Computed values

r2SCAN with HSE06 band edges predicts that interstitial zinc (Zn_i) in tetragonal ZnCN2 (I-42d, No. 122) (in equilibrium with the competing phases the host would decompose into) (remark: further charges may be stable) has a defect formation energy with E_F halfway between the VBM and CBM of 2.19 eV.
DFT (r2SCAN) predicts that the (101) face of tetragonal Sn2AlLa9 (P4/mmm, No. 123) (a half layer of La termination above LaAl) has a WF of 2.8 eV.